First-principles data

CsPdF3 in P6_3/mmc was studied in r2SCAN, where its formation energy equals -2.05 eV per atom.
Within HSEsol, α-HgS is found to have a formation energy of -0.25 eV per atom. As measured, HgS (P3121) has a formation enthalpy of -58.2 kJ/mol (298 K, red form).
Cs3NiO2(CO3) in P-1 was studied in r²SCAN+U, where its cell volume per atom equals 23.2 Å³/atom.
BaB3O5Cl in P-421m was studied in HSE06, where its computed energy band gap equals 5.43 eV.
Within r2SCAN, W4Fe11Al5 in I4/m is found to have a formation energy of -0.08 eV per atom.
Within HSE06, Cs2AgTeCl in P-6m2 is found to have a computed energy band gap of 1.71 eV.
Tl2VCl5 in P4/mmm was studied in r²SCAN+U, where its formation energy equals -1.35 eV per atom.
double perovskite NaLa2TaO6 was studied in r²SCAN+rVV10, where its formation energy equals -3.40 eV per atom.
β-NaFeO2 was studied in PBE, where its computed minimum direct band gap equals 1.62 eV.
Hf2NiAl3 in R-3m was studied in r2SCAN, where its shear modulus of elasticity equals 99.7 GPa and its modulus of elasticity equals 242 GPa.
RbPtP in P63/mmc was studied in r²SCAN+rVV10, where its formation energy equals -0.56 eV per atom.
Rb(HF)F·H2O in Cc was studied in r²SCAN+rVV10, where its cell volume per atom equals 11.5 Å³/atom.